Si(111), with one F on each top Si atom, recoil ejection of SiF from the surface, kick along the outward normal to the group SiF as a whole, which has 3 Si-Si bonds to the surface and whose Si lies 1.61 Å below the highest atom, 1.15 nm² cell at 0 K; r2SCAN molecular dynamics (remark: this method missed its lab check on differences between elements' cohesive energies; the threshold for a recoil of one of its atoms alone could be quite different); threshold recoil energy 7.25 eV; recoil-threshold to frozen-atom-removal energy ratio 1.19